First-principles data

compound, case, functional, remark, ¹¹⁵In NMR quadrupolar coupling parameter C_Q [MHz]
InGaZnO4 in the amorphous state, "In atom (bonded to 5 O; to 6 O without the defect; 3.62 Å from the defect) at interstitial H (charge -1; as a hydroxyl; nearest metals Zn at 2.3 Å, In at 2.4 Å, Zn at 2.4 Å, Zn at 2.5 Å and Zn at 2.8 Å)", HSE06 on r2SCAN geometries, "such values missed their lab check, which had only other elements; a learned potential made the glass; it may ionize in a larger cell; metals trap two of the electrons, and in HSE06 such forms are almost never as stable as charge +1; includes a lasting rearrangement of the glass", -201